## RbBaCaTeO5F (P4/nmm, tetragonal)
DFT (r2SCAN) results
volume: 15.2 Å³/atom

## Zr3Ir3SiB2 (P-62m, hexagonal), (20-21)-oriented surface
DFT (r2SCAN) results
work function: 4.19 eV

## SrSc3InO2 (P4/nmm, tetragonal)
DFT (r2SCAN) results
volume: 19.2 Å³/atom

## Ag4W9S18I4 (C2, monoclinic)
r2SCAN+rVV10 results
bulk modulus: 38 GPa

## Li3Ag4CuCd4In8S20 (I-4, tetragonal)
DFT (r2SCAN) results
net moment: 0.00 μB/atom

## MgHf2ZnAl8 (I-4m2, tetragonal)
DFT (r2SCAN) results
density: 5.44 g/cm³
cohesive energy: 3.96 eV/atom
states at Fermi level: 0.308 per eV per atom

## W2Sb4O13 (P1, triclinic)
r2SCANh results
calculated least direct gap: 2.66 eV
density: 6.94 g/cm³
energy above competing phases: 86 meV/atom

## GdZr7O15F (P1)
DFT (r2SCAN) results
density: 6.01 g/cm³
energy above competing phases: 30 meV/atom
cohesive energy: 7.40 eV/atom

## K3VO3(O2) (Cm, monoclinic)
DFT (r2SCAN) results
net moment: 0.00 μB/atom

## LiBi4S7 (Cm), (31-1) surface
r2SCAN+rVV10 results
surface energy: 0.32 J/m2

## Ti2VOs3 (P-3m1)
DFT (r2SCAN) results
density: 13.95 g/cm³
energy above competing phases: 27 meV/atom
cohesive energy: 7.02 eV/atom
states at Fermi level: 0.56 per eV per atom

## AgB3O5 (P212121, orthorhombic)
hybrid DFT (HSE06) results
calculated least direct gap: 4.04 eV
calculated band gap with spin-orbit coupling: 4.02 eV
density: 3.24 g/cm³
energy above competing phases: 27 meV/atom

## BaMnO2 (P3121, trigonal), (10-10)-oriented surface
DFT (r2SCAN) results
surface energy: 1.01 J/m2

## BaCu2Si (P63/mmc, hexagonal), (0001)-oriented surface
DFT (r2SCAN) results
work function: 2.20 eV

## Gd7Cu16TiO32 (P1)
r2SCAN+U results
density: 7.26 g/cm³
energy above competing phases: 29 meV/atom

## Ir2Te3S (P63mc, hexagonal)
r2SCAN+rVV10 results
volume: 22.9 Å³/atom

## TiAl7 (Fm-3m, cubic)
DFT (r2SCAN) results
density: 3.10 g/cm³
energy above competing phases: 70 meV/atom
cohesive energy: 3.88 eV/atom
states at Fermi level: 0.61 per eV per atom

## Sc2GeSe4 (R-3m, rhombohedral), neutral V_Se center, under selenium-rich conditions
r2SCAN+rVV10 results
defect formation energy: 2.94 eV

## ZnSn(BO3)2 (R-3, rhombohedral), (0001)-oriented surface
band alignment in G0W0 (on r2SCAN's bands) results
remark: about 1.6 eV more on a face of like energy
ionisation energy by G0W0: 8.43 eV
electron affinity by G0W0 at the most stable face: 2.31 eV

## AgZn2AlTe4 (Pmn21, orthorhombic)
DFT (r2SCAN) results
volume: 29.7 Å³/atom

## Lu2O2Te (Amm2, orthorhombic)
DFT-PBEsol results
volume: 18.8 Å³/atom

## GeS (P21/c)
r2SCAN+rVV10 results
density: 4.03 g/cm³
cohesive energy: 3.83 eV/atom
lab value: GeS (Pnma): cohesive energy = 715 kJ/mol (heats of formation); GeS (amorphous): density = 3.31 g/cm³

## TiHg (P4/nmm, tetragonal), non-spin-polarized
DFT (r2SCAN) results
energy of formation: -0.04 eV/atom

## Zn15PdTe15 (Pmm2, orthorhombic), (1 1 0)-oriented surface
DFT (r2SCAN) results
surface energy: 0.59 J/m2